DFT results

At the HSE06 level, pyrochlore Gd2O7Ru2 (100) (a half-occupied layer of Gd2Ru2 termination above O, from the bulk band edges) shows an electron affinity (EA) of 2.7 eV. At the HSE06 level, In6IrO12 (10-11) [R-3] (InO2 termination above In, from the bulk band edges) shows an electron affinity (EA) of 5.5 eV. At the r²SCAN level, Ca5Ga6O14 (100) [Cmc2_1] (CaGa2O4 termination above 2 O, from the bulk band edges) shows an electron affinity (EA) of 3.2 eV. According to HSE06, Cu2MgSiTe4 (101) [I-42m] (a half-occupied layer of Mg termination above Te, from the bulk band edges) has an electron affinity (EA) of 3.9 eV. At the r²SCAN level, MoO12Sc6 (0001) [R-3] (3 O termination above 3 O and 3 Sc, from the bulk band edges) shows an electron affinity (EA) of 4.2 eV. According to HSE06, the (10-2) surface of BiScSe3 [P21/m] (ending in Se over Se and Sc, from the bulk band edges) has an electron affinity (EA) of 3.9 eV. At the r²SCAN level, CrCuS4Sn (110) [Imma] (a half-occupied layer of Cu termination above S, from the bulk band edges) shows an electron affinity (EA) of 4.8 eV. At the r2SCAN+U level, BaCo2O8P2 (0001) [R-3] (a half-occupied layer of Ba termination above O, from the bulk band edges) shows an electron affinity (EA) of 1.4 eV. Experiment gives BN (cubic, F-43m) an electron affinity of -0.3 eV. According to HSE06, BN (010) [Fmm2] (BN termination above BN, from the bulk band edges) has an electron affinity (EA) of 1.7 eV. At the HSE06 level, C15H16AgN3O3S (110) [P-1] (2 H (out of C2H5S) termination above a half-occupied layer of C, C2H3S (out of C2H5S) and C3H, from the bulk band edges) shows an electron affinity (EA) of 1.9 eV. At the HSE06 level, C8H6Br2Cl2CuN4 (001) [P2_1/c] (H (out of NH) termination above C, N (out of NH), H, C, C, Cl, NBr, C, CuH2, C, NBr, Cl, C, C, H, NH, C, C, NH and H, from the bulk band edges) shows an electron affinity (EA) of 3.4 eV. According to r²SCAN, the (100) surface of Na2Zn2Si2O7 [Ama2] (ending in half a plane of Na over O, from the bulk band edges) has an electron affinity (EA) of 1.9 eV. At the r²SCAN level, Cd2HgO3 (10-14) [R-3m] (O termination above Cd, from the bulk band edges) shows an electron affinity (EA) of 5.0 eV. According to HSE06, Mo2O6W (110) [P4_2/mnm] (O termination above 2 O, from the bulk band edges) has an electron affinity (EA) of 4.7 eV. At the HSE06 level, Be2MgSe3 (010) [Cc] (MgBeSe termination above Se, from the bulk band edges) shows an electron affinity (EA) of 2.8 eV. At the HSE06 level, BiO4Ru (11-1) [C2/c] (O termination above a half-occupied layer of Bi and O, from the bulk band edges) shows an electron affinity (EA) of 4.5 eV.